Calculated properties

Compound & System & Functional & Remark & E_t − E_v (+1/0), Si0.75Ge0.25 [eV] \\
\hline
V_O+H near the SiO2/Si0.75Ge0.25(001) interface, with the Si0.75Ge0.25 strained to Si & distance from interface 1 into the amorphous SiO2: 0.4 Å & HISS & one site in one model; its depth differs with its charge; the same calculation in HSE06 missed its lab check & 0.49 \\